Task: estimate the HSE06 on r2SCAN geometries result for an O atom (bonded to 3 In; 2.77 Å from the defect) at interstitial H (charge -1; as a hydroxyl; nearest metals In at 2.5 Å, In at 2.7 Å, In at 2.9 Å, In at 2.9 Å and In at 3.1 Å) in amorphous In2O3 (remark: such values missed their lab check; a learned potential made the glass; the structure isn't a minimum in HSE06; it may ionize in a larger cell; metals trap two of the electrons, and in HSE06 such forms are almost never as stable as charge +1).
Answer: quadrupole coupling C_Q of ¹⁷O 5.53 MHz

Q: What does HSE06 on r2SCAN geometries give for an O atom (bonded to 1 In, 1 Ga and 2 Zn at 1.86 to 2.18 Å) in amorphous phase of In-Ga-Zn-O with 1:3:6 cation stoichiometry (undefected host, quenched structure no. 7) (remark: such values missed their lab check; a learned potential made the glass)?
A: The quadrupole coupling C_Q of ¹⁷O is 2.79 MHz.

Task: estimate the LAK on r2SCAN geometries result for an O atom (neighbours Zn at 1.97 Å (which has 3 O), Ga at 1.97 Å (5 O), Zn at 2.03 Å (4 O), In at 2.19 Å (6 O); 2.66 Å from the defect) at an O vacancy with one H 3.4 Å away (charge -1; as H on metal; the missing O was bonded to 1 Ga and 2 Zn; the metals nearest to the vacant site are Zn at 1.6 Å, Zn at 1.7 Å, Zn at 2.1 Å, Zn at 2.2 Å and Zn at 3.3 Å) in amorphous In-Ga-Zn oxide (In:Ga:Zn = 1:1:4) (remark: such values missed their lab check; a learned potential made the glass; it may ionize in a larger cell; metals trap two of the electrons, and in HSE06 such forms are almost never as stable as charge +1; includes a lasting rearrangement of the glass).
Answer: quadrupole coupling C_Q of ¹⁷O -2.39 MHz and field-gradient asymmetry η 0.43

Q: What does LAK on r2SCAN geometries give for an O atom (bonded to 1 Ga and 2 Zn; to 2 Ga and 1 Zn without the defect; 2.36 Å from the defect) at interstitial H (charge -1; as a hydroxyl; nearest metals Ga at 2.5 Å, Zn at 2.6 Å, Zn at 2.8 Å, Zn at 2.8 Å and Ga at 3.1 Å) in amorphous gallium-zinc oxide (1:1 Ga:Zn) (remark: such values missed their lab check; a learned potential made the glass; metals trap two of the electrons; includes a lasting rearrangement of the glass)?
A: The quadrupole coupling C_Q of ¹⁷O is 4.39 MHz.

Task: estimate the r2SCAN result for an O atom (bonded to 3 In; 2.97 Å from the defect) at an O vacancy (charge 0; the missing O was bonded to 2 In and 1 Ga; nearest metals Ga at 1.6 Å, In at 1.8 Å, In at 2.5 Å, In at 3.3 Å and In at 3.5 Å) in amorphous In-Ga-Zn oxide (In:Ga:Zn = 4:1:1) (remark: such values missed their lab check; a learned potential made the glass).
Answer: quadrupole coupling C_Q of ¹⁷O 4.77 MHz and field-gradient asymmetry η 0.65

Q: What does HSE06 on r2SCAN geometries give for an O atom (bonded to 2 Ga and 1 Zn; to 2 Ga and 2 Zn without the defect; 2.76 Å from the defect) at an O vacancy holding two H (charge 0; as two H on metals; the missing O was bonded to 2 Ga and 2 Zn; nearest metals Ga at 2.2 Å, Ga at 2.4 Å, Zn at 2.5 Å, Zn at 2.6 Å and Ga at 3.6 Å) in amorphous gallium-zinc oxide (2:1 Ga:Zn) (remark: such values missed their lab check; a learned potential made the glass)?
A: The quadrupole coupling C_Q of ¹⁷O is -3.65 MHz.

Q: What does r2SCAN give for an O atom (bonded to 1 In and 2 Ga; 3.93 Å from the defect) at interstitial H (charge -1; as a hydroxyl; nearest metals Ga at 2.4 Å, In at 2.6 Å, Ga at 2.7 Å, Ga at 2.8 Å and Ga at 3.1 Å) in amorphous indium-gallium oxide (1:2 In:Ga) (remark: such values missed their lab check; a learned potential made the glass; metals trap two of the electrons, and in HSE06 such forms are almost never as stable as charge +1; includes a lasting rearrangement of the glass)?
A: The quadrupole coupling C_Q of ¹⁷O is 3.01 MHz and the field-gradient asymmetry η is 0.78.

Task: estimate the r2SCAN result for an O atom (bonded to 3 In and 1 Ga; 3.83 Å from the defect) at interstitial H (charge -1; as a hydroxyl; nearest metals Ga at 2.6 Å, In at 2.7 Å, In at 2.9 Å, In at 2.9 Å and Ga at 2.9 Å) in amorphous indium-gallium oxide (1:1 In:Ga) (remark: such values missed their lab check; a learned potential made the glass; metals trap two of the electrons, and in HSE06 such forms are almost never as stable as charge +1).
Answer: quadrupole coupling C_Q of ¹⁷O -1.42 MHz and field-gradient asymmetry η 0.35

Q: What does HSE06 on r2SCAN geometries give for an O atom (bonded to 3 Ga; 3.71 Å from the defect) at interstitial H (charge -1; as a hydroxyl; nearest metals Ga at 2.6 Å, Ga at 2.6 Å, In at 2.6 Å, Ga at 2.6 Å and In at 2.7 Å) in amorphous phase of In-Ga-Zn-O with 3:2:1 cation stoichiometry (remark: such values missed their lab check; a learned potential made the glass; it may ionize in a larger cell; metals trap two of the electrons, and in HSE06 such forms are almost never as stable as charge +1)?
A: The quadrupole coupling C_Q of ¹⁷O is 6.46 MHz.

Q: What does HSE06 on r2SCAN geometries give for an O atom (bonded to 3 Ga; 3.38 Å from the defect) at interstitial H (charge -1; as a hydroxyl; nearest metals Ga at 2.3 Å, Ga at 2.5 Å, Ga at 2.6 Å, Ga at 2.7 Å and Ga at 2.7 Å) in amorphous indium-gallium oxide (1:5 In:Ga) (remark: such values missed their lab check; a learned potential made the glass; metals trap two of the electrons, and in HSE06 such forms are almost never as stable as charge +1; includes a lasting rearrangement of the glass)?
A: The quadrupole coupling C_Q of ¹⁷O is 6.11 MHz.

Q: What does LAK on r2SCAN geometries give for an O atom (bonded to 2 In and 1 Ga; to 2 In and 2 Ga without the defect; 3.64 Å from the defect) at an O vacancy holding one H (charge -1; as H on metal; the missing O was bonded to 2 In and 2 Ga; nearest metals In at 1.9 Å, Ga at 2.1 Å, In at 2.2 Å, Ga at 2.3 Å and Ga at 3.4 Å) in amorphous indium-gallium oxide (2:1 In:Ga) (remark: such values missed their lab check; a learned potential made the glass; it may ionize in a larger cell; metals trap two of the electrons, and in HSE06 such forms are almost never as stable as charge +1; includes a lasting rearrangement of the glass)?
A: The quadrupole coupling C_Q of ¹⁷O is 5.73 MHz.

Q: What does LAK on r2SCAN geometries give for an O atom (bonded to 3 In; 2.82 Å from the defect) at an O vacancy (charge 0; the missing O was bonded to 4 In; nearest metals In at 1.8 Å, In at 2.0 Å, In at 2.4 Å, In at 2.6 Å and In at 3.3 Å) in amorphous indium-gallium oxide (3:1 In:Ga) (remark: such values missed their lab check; a learned potential made the glass; it may ionize in a larger cell)?
A: The quadrupole coupling C_Q of ¹⁷O is 4.85 MHz.

Q: What does HSE06 on r2SCAN geometries give for an O atom (bonded to 3 In and 1 Zn at 2.03 to 2.35 Å) in amorphous phase of In-Ga-Zn-O with 5:1:6 cation stoichiometry (undefected host, quenched structure no. 7) (remark: such values missed their lab check; a learned potential made the glass)?
A: The quadrupole coupling C_Q of ¹⁷O is -3.52 MHz.

Q: What does r2SCAN give for an O atom (bonded to 2 Ga and 1 Zn; 3.60 Å from the defect) at interstitial H (charge -1; as H on metal; nearest metals Ga at 1.6 Å, Zn at 2.0 Å, Ga at 3.1 Å, Zn at 3.1 Å and Zn at 3.2 Å) in amorphous gallium-zinc oxide (5:1 Ga:Zn) (remark: such values missed their lab check; a learned potential made the glass; usually not the lowest form at this charge; includes a lasting rearrangement of the glass)?
A: The quadrupole coupling C_Q of ¹⁷O is 5.22 MHz and the field-gradient asymmetry η is 0.55.

Q: What does r2SCAN give for an O atom (bonded to 3 In and 1 Zn; 2.97 Å from the defect) at an O vacancy holding one H (charge +1; as H on metal; the missing O was bonded to 3 In; nearest metals In at 1.9 Å, In at 2.3 Å, In at 2.6 Å, Zn at 3.3 Å and Zn at 3.3 Å) in amorphous In-Zn oxide (In:Zn = 1:1) (remark: such values missed their lab check; a learned potential made the glass; includes a lasting rearrangement of the glass)?
A: The quadrupole coupling C_Q of ¹⁷O is 1.37 MHz and the field-gradient asymmetry η is 0.41.

Q: What does HSE06 on r2SCAN geometries give for an O atom (bonded to 3 In and 1 Zn; 3.83 Å from the defect) at an O vacancy holding one H (charge -1; as H on metal; the missing O was bonded to 1 In and 2 Zn; nearest metals Zn at 1.8 Å, Zn at 2.0 Å, In at 2.1 Å, In at 3.3 Å and Ga at 3.4 Å) in amorphous phase of In-Ga-Zn-O with 3:1:2 cation stoichiometry (remark: such values missed their lab check; a learned potential made the glass; it may ionize in a larger cell; metals trap two of the electrons, and in HSE06 such forms are almost never as stable as charge +1)?
A: The quadrupole coupling C_Q of ¹⁷O is -2.80 MHz.

Q: What does HSE06 on r2SCAN geometries give for an O atom (bonded to 2 In and 1 Ga; to 2 In and 2 Ga without the defect; 2.98 Å from the defect) at an O vacancy holding one H (charge +1; as H on metal; the missing O was bonded to 1 In, 1 Ga and 1 Zn; nearest metals Ga at 1.9 Å, Zn at 1.9 Å, In at 2.2 Å, Ga at 3.5 Å and Ga at 3.5 Å) in amorphous InGaZnO₄ quenched at 3 K/ps (remark: such values missed their lab check; a learned potential made the glass)?
A: The quadrupole coupling C_Q of ¹⁷O is 4.28 MHz.

Task: estimate the LAK on r2SCAN geometries result for an O atom (bonded to 2 Ga and 1 Zn; 3.83 Å from the defect) at an O vacancy (charge 0; the missing O was bonded to 2 Ga and 1 Zn; nearest metals Ga at 1.5 Å, Ga at 1.6 Å, Zn at 1.9 Å, Ga at 3.5 Å and Zn at 3.5 Å) in amorphous phase of In-Ga-Zn-O with 1:3:2 cation stoichiometry (remark: such values missed their lab check; a learned potential made the glass).
Answer: quadrupole coupling C_Q of ¹⁷O -3.33 MHz

Task: estimate the HSE06 on r2SCAN geometries result for an O atom (bonded to 3 In and 1 Zn; 2.74 Å from the defect) at an O vacancy (charge 0; the missing O was bonded to 2 In and 1 Ga; nearest metals In at 1.6 Å, Ga at 1.7 Å, In at 2.2 Å, In at 3.1 Å and Zn at 3.5 Å) in amorphous phase of In-Ga-Zn-O with 3:1:1 cation stoichiometry (remark: such values missed their lab check; a learned potential made the glass).
Answer: quadrupole coupling C_Q of ¹⁷O 4.04 MHz

Task: estimate the r2SCAN result for an O atom (neighbours Ga at 1.83 Å (which has 4 O), In at 2.07 Å (6 O), In at 2.17 Å (4 O), In at 2.37 Å (6 O); 3.84 Å from the defect) at an O vacancy holding one H (charge -1; as H on metal; the missing O was bonded to 2 In and 2 Zn; nearest metals Zn at 1.7 Å, Zn at 2.0 Å, In at 2.3 Å, In at 2.4 Å and Ga at 3.5 Å) in amorphous phase of In-Ga-Zn-O with 5:1:3 cation stoichiometry (remark: such values missed their lab check; a learned potential made the glass; it may ionize in a larger cell; metals trap two of the electrons, and in HSE06 such forms are almost never as stable as charge +1; the sign means little, as η is near 1).
Answer: quadrupole coupling C_Q of ¹⁷O 3.13 MHz and field-gradient asymmetry η 0.92

Task: estimate the HSE06 on r2SCAN geometries result for an O atom (bonded to 3 In and 1 Zn at 2.01 to 2.19 Å) in amorphous indium-zinc oxide (2:1 In:Zn) (undefected host, quenched structure no. 4) (remark: such values missed their lab check; a learned potential made the glass).
Answer: quadrupole coupling C_Q of ¹⁷O 1.34 MHz

Task: estimate the LAK on r2SCAN geometries result for an O atom (bonded to 2 In and 2 Zn; to 1 In and 3 Zn without the defect; 3.74 Å from the defect) at an O vacancy (charge +2; the missing O was bonded to 1 Ga and 3 Zn; nearest metals Zn at 2.3 Å, Zn at 2.4 Å, Zn at 2.6 Å, Ga at 3.0 Å and Zn at 3.4 Å) in amorphous phase of In-Ga-Zn-O with 2:1:3 cation stoichiometry (remark: such values missed their lab check; a learned potential made the glass).
Answer: quadrupole coupling C_Q of ¹⁷O 2.12 MHz

Q: What does HSE06 on r2SCAN geometries give for an O atom (bonded to 1 In and 3 Zn; 3.25 Å from the defect) at an O vacancy with one H 3.4 Å away (charge -1; as H on metal; the missing O was bonded to 4 Zn; the metals nearest to the vacant site are In at 1.8 Å, Zn at 1.9 Å, Zn at 1.9 Å, Zn at 2.7 Å and Zn at 3.1 Å) in amorphous In-Zn oxide (In:Zn = 1:3) (remark: such values missed their lab check; a learned potential made the glass; it may ionize in a larger cell; metals trap two of the electrons, and in HSE06 such forms are almost never as stable as charge +1)?
A: The quadrupole coupling C_Q of ¹⁷O is -1.98 MHz.

Task: estimate the r2SCAN result for an O atom (bonded to 4 In; 2.91 Å from the defect) at an O vacancy holding one H (charge -1; as H on metal; the missing O was bonded to 4 In; nearest metals In at 2.0 Å, In at 2.4 Å, Zn at 2.6 Å, In at 2.8 Å and In at 2.8 Å) in amorphous In-Ga-Zn oxide (In:Ga:Zn = 10:1:1) (remark: such values missed their lab check; a learned potential made the glass; it may ionize in a larger cell; metals trap two of the electrons, and in HSE06 such forms are almost never as stable as charge +1; includes a lasting rearrangement of the glass).
Answer: quadrupole coupling C_Q of ¹⁷O 2.22 MHz and field-gradient asymmetry η 0.56